Computed values

1. SiO2 (amorphous), reaction Si-O + NH3 → Si-NH2 + H-O of one molecule with one Si-O bond, TS for attack on Si with 4 O ligands, at one bond of length 1.63 Å selected for a low transition state, leaving O attached to 2 Si at 143° relative to the bond: r2SCAN+rVV10 (remark: a learned potential made the glass) Bader effective charge of the Si being attacked 3.23 e, AIM charge on the departing oxygen atom -1.52 e, net Bader charge on the reacting molecule's N -1.52 e, transferred-H Bader charge 0.57 e
2. Zn2SiO4 (amorphous), reaction Si-O + H2O → Si-OH + H-O of one molecule with one Si-O bond, at one 1.65 Å bond picked as typical, with the attacked Si bonded to 4 O, and the leaving O to 1 Si and 2 Zn at angles of 117° and 134° to the bond, with the molecule beside it, before it reacts: r2SCAN+rVV10 (remark: a learned potential made the glass; other bonds change too) Bader effective charge of the Si being attacked 3.22 e, AIM charge on the departing oxygen atom -1.47 e, net Bader charge on the reacting molecule's O -1.32 e, transferred-H Bader charge 0.68 e